compound  space group  system  theory  remark  result
Zn3Al5  Cmmm  -  TM  -  E_form 0.04 eV atom⁻¹
TiW2MoS2Se6  Pmm2  -  vdW-DF-cx  doubtful: it includes the strain energy of another functional's geometry  E_form -0.78 eV atom⁻¹
LaCuOTe  P4/nmm  -  DFT-HSE06  -  E_form -2.08 eV atom⁻¹
MgIn2SiO6  R3  -  rVV10  doubtful: it includes the strain energy of another functional's geometry  E_form -2.23 eV atom⁻¹
Sc5Ga3N8  Immm  -  DFT-HSE06  -  computed direct band gap 1.785 eV
LuSb2O4Cl  P4/mmm  under biaxial strain of +0.8% in the (100) plane  DFT-r2SCAN  -  V/N 15.5 Å^3/atom
SbAsO4  I4_1/a  -  DFT-r2SCAN  -  effective mass of electrons 0.56 mₑ
Pb6S5Se  P-3m1  -  r2SCAN+SOC  -  computed direct band gap 0.150 eV
BaYAgS3  Cmcm  -  DFT-HSE06  -  computed band gap 2.56 eV
TaNi2B2  I4/mmm  -  r2SCAN+rVV10  -  E_form -0.57 eV atom⁻¹
CuSc2O  R3m  under biaxial strain of +3% in the (0001) plane  DFT-r2SCAN  -  electronic density of states near the Fermi level (within about 0.2 eV) 0.645 states/eV per atom; mean Fermi speed 2.392 10⁵ m/s; strain energy E_s 15.59 meV per atom; mean in-plane normal stress in the tension-positive convention 5.414 GPa
Mn3Pt2  P4/mmm  -  DFT-PBEsol  not the ground state; doubtful  bulk modulus B_0 172 GPa
LaYTl2S4  P2/m  -  LAK  -  computed direct band gap 2.453 eV
Mg3ZnO4  Cmmm  -  DFT-r2SCAN  -  E_form -2.67 eV atom⁻¹
Pb3SnSeTe3  P4/mmm  under biaxial strain of +1% in the (001) plane  DFT (LDA)  -  V/N 31.6 Å^3/atom
CsRb2KAu2Bi2  Pm  -  r2SCAN+D3(BJ)-ATM  doubtful  direction-averaged hole mass m_h (harmonic mean) 1.763 mₑ